First-principles data

Compound  Case  Theory  Remark  Result
HfO2(001) (monoclinic, clean surface)  ordered monolayer of the carboxylic acid C13H10O2 (R-COOH → RCOO* + H*, R = biphenyl-4-yl, H* on a surface anion), 3.79 molecules per square nanometre, with 2 in the computational cell  rev-vdW-DF2  this kind of calculation missed its lab check; such changes were mostly too negative; the surface may rebuild to a lower form; includes a rearrangement of the surface  coating-induced work function change Δφ from the vacuum level shift under flat-band conditions -2.45 eV
pristine NiAl(110)  ordered monolayer of the carboxylic acid C12H25NO2 (R-COOH → RCOO* + ½ H2, R = 11-aminoundecyl), 4.33 molecules per square nanometre, with 1 in the computational cell  r2SCAN+rVV10 on rev-vdW-DF2 geometries  this kind of calculation missed its lab check; such changes were mostly too negative  coating-induced work function change -2.76 eV
bare rutile TiO2(110)  ordered monolayer of the amine C18H39N (R-NH2 → RNH2*, R = octadecyl), 2.61 molecules per nm², 1 per cell  r2SCAN+rVV10 on rev-vdW-DF2 geometries  this kind of calculation missed its lab check; sensitive to the slab's thickness; such changes were mostly too negative  coating-induced work function change Δφ from the vacuum level shift under flat-band conditions -1.88 eV
bare rutile GeO2(110)  ordered monolayer of the thiol C4H10S (R-SH → RS* + H*, R = butyl, H* on a surface anion), 4.2 molecules per nm², 3 per cell  optB88-vdW on rev-vdW-DF2 geometries  this kind of calculation missed its lab check; sensitive to the slab's thickness; such changes were mostly too negative; not every molecule is bonded to the surface; protons moved, so the layer isn't quite the equation's product  coating-induced work function change Δφ from the vacuum level shift under flat-band conditions -1.63 eV